{"compound": "aqueous [Co(OH)4(H2O)2]⁻ ion", "system": "octahedral, singlet", "method": "ωB97M-V/SMD//B3LYP-D4 with no outer waters", "min. Co–O(hydroxo) Wiberg bond order (WBO)": 0.41, "max. WBI(Co–OH)": 0.52, "Wiberg bond order between Co and coordinated water": 0.21}